crystal; space group; method; remark; formation enthalpy [eV/atom]; experiment
Mn5Al8; R3m, rhombohedral; DFT (r2SCAN); doubtful: it includes the strain energy of another functional's geometry; -0.11; formation enthalpy -40.8 kcal/mol, or -0.136 eV/atom (298 K)
Li4Y3LuPt4Ge4; P-43m; vdW-DF2; doubtful: it includes the strain energy of another functional's geometry; -0.71; -
Pt3PdNi4; P4mm, tetragonal; PET-OMat-S (machine-learned potential); -; -0.06; -
Sn2CdPb2SeTe4; Amm2; DFT (r2SCAN); -; -0.40; -